At the r2SCAN+U level, CrP2O6 (C2/c) shows a nearest-neighbour P–O distance of 1.47 Å and a nearest-neighbour Cr–O distance of 2.00 Å.
At the r²SCAN level, CePd3In2 (Pnma, No. 62) shows a nearest-neighbour Pd–In distance of 2.73 Å and a nearest-neighbour Ce–Pd distance of 2.90 Å.
At the r2SCAN with spin–orbit coupling level, TiP4O12 (C2/c, No. 15) shows a spin splitting of the valence band of 0.00 meV, a valence-band spin-splitting coefficient α of 0.00 eV Å, a SOC-induced conduction-band spin splitting of 0.00 meV and a conduction-band spin-splitting constant α of 0.00 eV Å.
According to r²SCAN, SrSc2In3 (P4/mmm, No. 123) has a strontium 4d density of states at the Fermi energy per eV per strontium atom of 0.46, a scandium 3d density of states at the Fermi energy per eV per scandium atom of 1.14, an indium 5s density of states at the Fermi energy per eV per indium atom of 0.057 and an indium 5p density of states at the Fermi energy per eV per indium atom of 0.26.
At the r2SCAN+U level, Np2NCl3 (C2/m, No. 12) shows a magnetic moment per atom of 0.00 μB/atom.
According to r²SCAN, LiBiCdF6 (P-31c, No. 163) has a convex hull distance ΔE_hull of 58 meV/atom, a cohesive energy Ec of 3.77 eV/atom, a D_calc of 5.78 g/cc and an E_form (SOC) of -2.572 eV/atom.
At the r²SCAN level, Ni3Sn-type Ti3In shows an average QTAIM charge of Ti of 0.51 e and an average QTAIM charge of In of -1.53 e.
According to r²SCAN, MnIr5Ga4 (P4/mmm, No. 123) has a largest sphere-integrated spin magnetic moment of 3.92 Bohr magnetons.
At the r²SCAN level, LuYO3 (P63/mmc, No. 194) shows an average electron effective mass of 0.45 m_e.
According to r2SCAN with spin–orbit coupling, C16H14ClNO (P21, No. 4) has a spin splitting of the valence band of 0.00 meV and a SOC-induced conduction-band spin splitting of 0.00 meV.
According to r2SCAN+U shifted to the HSE06 gap, Sr2FeF7 (P21/c, No. 14) has an optical absorption edge at 1 μm⁻¹ (direct transitions only) of 5.47 eV, a theoretical absorption threshold measured from the band-gap energy of 0.03 eV, an optical absorption edge at 10 μm⁻¹ (direct transitions only) of 6.15 eV, an α_direct at λ = 589 nm of 0.00 per μm and a theoretical maximum power conversion efficiency of a 0.5 μm thick solar cell from direct absorption of 0.0 %.
According to r²SCAN, Y2ScP3 (I4/mmm, No. 139) has a ΔHf of -1.77 eV/atom.
At the r2SCAN+rVV10 level, Y4Sb2AsSe (P2/m, No. 10) shows an ωp of 3.69 eV, a √⟨v_F²⟩ of 7.76 ×10⁵ m/s, a ρ0λ product of 28.2 ×10⁻¹⁶ Ω m², a smallest principal plasma frequency of 3.64 eV, a Drude plasma energy (maximum over directions) of 3.74 eV and a ρλ along the most favorable axis of 27.5 ×10⁻¹⁶ Ω m².
At the r²SCAN level, BaMg2Si2 (I4/mmm, No. 139) shows an interband ε2 at 0.5 eV of 7.9, an interband ε2 at 0.75 eV of 9.9, an interband ε2 at 1 eV of 7.7, an interband ε2 at 1.25 eV of 14, an interband ε2 at 1.5 eV of 14 and an interband ε2 at 2 eV of 18.
According to HSE06, Rb2MnGeBr6 (Fm-3m, No. 225) has a theoretical band-gap energy of 2.76 eV.
At the r2SCAN+rVV10 level, CoTa2S6 (C2/m, No. 12) shows a Co-projected spin moment magnitude from a calculation with spin-orbit coupling of 1.00 Bohr magnetons.
At the r²SCAN level, MgNi4In8 (I4/mmm, No. 139) shows a nearest-neighbour Ni–In distance of 2.71 Å and a nearest-neighbour Mg–In distance of 2.93 Å.
According to r²SCAN, Mg3CuAu2 (Cmmm, No. 65) has an electronic density of states at the Fermi level N(EF) of 0.28 per eV per atom.
According to r2SCAN+U, GaCrMoO6 (P42nm, No. 102) has an effective mass of electrons in the (001) plane of 3.2 m_e and an electron effective mass along [001] of 2.2 m_e.
According to r²SCAN, V2CoPt3 (Cmmm, No. 65) has a bulk modulus B of 215 GPa.
At the r2SCAN+rVV10 level, C14H20N2O2 (P21, No. 4) shows an atomic volume of 7.9 A^3/atom.
According to r2SCAN+rVV10, CrTiTe4 (C2/m, No. 12) has an elastic constant C11 of 41.9 GPa, an elastic constant C12 of 26.2 GPa, an elastic constant C13 of 21.2 GPa, an elastic constant C22 of 81.6 GPa, an elastic constant C23 of 15.6 GPa and an elastic constant C33 of 73.8 GPa.
According to r2SCAN+rVV10, BaHg3Sb (I4mm, No. 107) has a Sb quadrupolar coupling constant CQ (absolute value) of 230 MHz and a highest NQR transition frequency for Sb of 69.1 MHz.
According to r²SCAN, Sc8PtIn3 (P63mc, No. 186) has an average QTAIM charge of Sc of 1.35 e, an average QTAIM charge of Pt of -3.46 e and an average QTAIM charge of In of -2.44 e.
At the r2SCAN+rVV10 level, Cu2ScSb2O4Se2 (I4/mmm, No. 139) shows a width of the hyperbolic frequency range of 0.55 eV and an average interband ε₂ between 800 and 2500 nm of 6.6.
At the r²SCAN level, NbNiIn (F-43m) shows a convex hull distance ΔE_hull of 52 meV/atom, a cohesive energy Ec of 4.67 eV/atom and a D_calc of 8.36 g/cc.
At the r²SCAN level, YAuGa (P-6m2, No. 187) shows a Ga 4p electron count per atom (filled states) of 2.6 and a Ga 4p-band center vs. EF (occupied states) of -2.57 eV.
According to r2SCAN+rVV10 shifted to the HSE06 gap, RbBeInCl4 (P21/m) has a long-wavelength index of refraction of 1.81, a high-frequency relative permittivity of 3.29, a 589 nm refractive index of 1.86, a zero-frequency electronic birefringence Δn(0) of 0.019, a birefringence (λ = 589 nm) of 0.024 and an Abbe coefficient of 25.
At the r2SCAN+U level, SrCaFeO4 (I4mm) shows a strontium 4d density of states at the Fermi energy per eV per strontium atom of 0.009, a calcium 3d density of states at the Fermi energy per eV per calcium atom of 0.007, an iron 3d density of states at the Fermi energy per eV per iron atom of 0.14 and an oxygen 2p density of states at the Fermi energy per eV per oxygen atom of 0.10.
At the r2SCAN+rVV10 level, C12H16AgBF4N4O2 (P-4, No. 81) shows an average QTAIM charge of F of -0.87 e.
At the r²SCAN level, Fe4Ir2InSi (P-4m2, No. 115) shows an interband ε2 at 3 eV of 14 and an interband ε2 at 5 eV of 8.7.
According to r2SCAN+rVV10, LiInThTe3 (Cmcm) has a nearest-neighbour Li–Te distance of 2.74 Å, a nearest-neighbour Th–Te distance of 3.13 Å and a nearest-neighbour In–Te distance of 3.39 Å.